Computed values

Compound	Space group	Functional	Result
La2MgCoTe	P4/mmm	r2SCAN+rVV10	density of states at the Fermi level 0.45 per eV per atom
Cu₂Pd₃O₈	C2/m	r2SCAN+U	energy above hull (E_hull) 34 meV atom⁻¹; density ρ 6.62 g/cc
Ag2In2GeS6	Cc	r2SCAN	bulk modulus divided by modulus of rigidity 2.13; longitudinal wave velocity 3.63 km/s; shear-wave speed c_s 1.95 km/s; average elastic wave velocity v_m 2.18 km/s; Θ_D 226 K; minimum lattice contribution to the thermal conductivity 0.51 W/(m K)
NbMn₂P₁₂	C2/c	r2SCAN shifted to the HSE06 gap	computed optical absorption onset relative to E_g 0.29 eV; photon energy hν at the 10 per micron onset of direct absorption 1.60 eV; direct contribution to the absorption coefficient at 589 nm 13 per μm; maximum theoretical PV efficiency for a 0.5-micrometer-thick absorber (direct absorption only) 23.9 %
AgCuSbTe₃	P2₁/m	r2SCAN+rVV10	density of states at the Fermi level 0.42 per eV per atom
TaPt₁₂Sn₃	P4/mmm	r2SCAN	ε_2^inter(3 eV) 22; ε_2^inter(5 eV) 8.9
Be₃(AsO₄)₂·2H₂O	C2/c	HSE06	computed band gap 6.45 eV
Sr₈Bi₅As	I4̄	r2SCAN+rVV10	incompressibility 34 GPa
Cs₂InNpBr₆	Pmmn	r2SCAN+U	closest Np–Br contact distance 2.87 Å; closest In–Br contact distance 3.19 Å; closest Cs–Br contact distance 3.70 Å
ZnSbF₆	R3̄	r2SCAN	ε_1 at 633 nm 1.6; dielectric loss factor ε″ at 633 nm wavelength 0.06
La2Y2O	P4/mmm	r2SCAN+rVV10	ε_2^inter(3 eV) 8.6; ε_2^inter(5 eV) 3.9
KTlSnF6	P-31c	r2SCAN	K 3p PDOS per atom integrated over occupied states 6.0; occupied K 3p band centre relative to the VBM -10.48 eV; Tl 6s PDOS per atom integrated over occupied states 1.9; occupied Tl 6s band centre relative to the VBM -1.38 eV; Tl 6p PDOS per atom integrated over occupied states 0.3; occupied Tl 6p band centre relative to the VBM -2.80 eV
Cs₃Pb₂SnCl₉	P3̄m1	r2SCAN+rVV10	average QTAIM atomic volume of Cs 43.2 Å³; average QTAIM atomic volume of Pb 22.8 Å³; average QTAIM atomic volume of Sn 20.5 Å³; average QTAIM atomic volume of Cl 36.0 Å³
Pd₃Te₄	R3̄m	r2SCAN+rVV10	unscreened Drude plasma frequency ħω_p 5.08 eV; smallest principal value of unscreened ħω_p 3.95 eV; lowest plasmon energy 17.28 eV; plasmonic figure of merit −ε′/ε″ at 633 nm 1.1; total solar absorptance of an opaque surface 27 %; visible light transmittance of a 10 nm film 26 %
LaMn₃Ti₄O₁₂	Im3̄	r2SCAN+U	ε_2^inter(3 eV) 1.8; ε_2^inter(5 eV) 5.9
Zr3Ir4Ge2Si2	Immm	r2SCAN	mean Bader effective charge Q_B of Zr 1.69 e; mean Bader effective charge Q_B of Ir -1.34 e; mean Bader effective charge Q_B of Ge -0.69 e; mean Bader effective charge Q_B of Si 0.85 e
ScCoGa3	Pm-3m	r2SCAN	ε_2^inter(3 eV) 21; ε_2^inter(5 eV) 9.8
Se3S2	Cc	r2SCAN+rVV10	elastic stiffness C44 2.7 GPa; elastic stiffness C55 2.9 GPa; elastic stiffness C66 3.9 GPa; elastic stiffness C15 0.3 GPa; elastic stiffness C25 1.6 GPa; elastic stiffness C35 0.0 GPa
CaPd3Al2	P6/mmm	r2SCAN	formation enthalpy -0.87 eV per atom
MgHf₄Rh₅	P4/mmm	r2SCAN	ε_1 at 633 nm -2.9; dielectric loss factor ε″ at 633 nm wavelength 11
Y₂ZrAs₃	I4/mmm	r2SCAN	cell volume per atom 23.0 Å^3/atom
RbNa₂CeBr₆	R3	HSE06	computed E_g^dir 4.85 eV
LaYAgGa	F4̄3m	r2SCAN	La 5d PDOS per atom integrated over occupied states 2.3; barycentre of the filled part of the La 5d band referenced to the Fermi energy -2.12 eV; La 4f PDOS per atom integrated over occupied states 0.2; barycentre of the filled part of the La 4f band referenced to the Fermi energy -1.40 eV; Y 4d PDOS per atom integrated over occupied states 1.8; barycentre of the filled part of the Y 4d band referenced to the Fermi energy -1.96 eV
Cu₆NbVSe₈	P4̄2m	GW (G0W0 from r2SCAN)	computed band gap 1.64 eV